* hexagonal Cu1 N24 Si6 Ta15 [No. 189]: DFT-r2SCAN (remark: metallic, and in good metals electrons carry most of the heat) Debye average elastic wave velocity (v_m) 3.11 km s⁻¹, maximum sound velocity over all directions 7.33 km s⁻¹, lowest elastic wave velocity along any direction 1.70 km s⁻¹, polycrystalline specific acoustic impedance ρv_L 63.3 MRayl, minimum lattice thermal conductivity at 300 K (Cahill model) 1.15 W m⁻¹ K⁻¹
* triclinic Ge1 Mo31 N1 O47 [No. 1]: r²SCAN+U Debye average elastic wave velocity (v_m) 3.33 km s⁻¹, maximum sound velocity over all directions 7.35 km s⁻¹, lowest elastic wave velocity along any direction 2.28 km s⁻¹, polycrystalline specific acoustic impedance ρv_L 43.0 MRayl, minimum lattice thermal conductivity at 300 K (Cahill model) 1.12 W m⁻¹ K⁻¹
* triclinic Ac1 Hf15 La1 O48 Sr15 [No. 1]: DFT-r2SCAN Debye average elastic wave velocity (v_m) 3.80 km s⁻¹, maximum sound velocity over all directions 6.18 km s⁻¹, lowest elastic wave velocity along any direction 3.17 km s⁻¹, polycrystalline specific acoustic impedance ρv_L 46.3 MRayl, minimum lattice thermal conductivity at 300 K (Cahill model) 1.06 W m⁻¹ K⁻¹
* triclinic Br2 Ca2 Cl1 F1 I1 Li1 [No. 2]: r²SCAN+rVV10 Debye average elastic wave velocity (v_m) 1.64 km s⁻¹, maximum sound velocity over all directions 3.72 km s⁻¹, lowest elastic wave velocity along any direction 1.06 km s⁻¹, polycrystalline specific acoustic impedance ρv_L 8.8 MRayl, minimum lattice thermal conductivity at 300 K (Cahill model) 0.34 W m⁻¹ K⁻¹
* tetragonal La2 Th1 [No. 139]: r²SCAN+rVV10 (remark: metallic, and in good metals electrons carry most of the heat) Debye average elastic wave velocity (v_m) 1.79 km s⁻¹, maximum sound velocity over all directions 3.09 km s⁻¹, lowest elastic wave velocity along any direction 1.38 km s⁻¹, polycrystalline specific acoustic impedance ρv_L 22.8 MRayl, minimum lattice thermal conductivity at 300 K (Cahill model) 0.31 W m⁻¹ K⁻¹
* monoclinic Pt3 Rh6 Se16 [No. 10]: r²SCAN+rVV10 (remark: metallic, and in good metals electrons carry most of the heat) Debye average elastic wave velocity (v_m) 2.24 km s⁻¹, maximum sound velocity over all directions 4.50 km s⁻¹, lowest elastic wave velocity along any direction 1.64 km s⁻¹, polycrystalline specific acoustic impedance ρv_L 31.1 MRayl, minimum lattice thermal conductivity at 300 K (Cahill model) 0.57 W m⁻¹ K⁻¹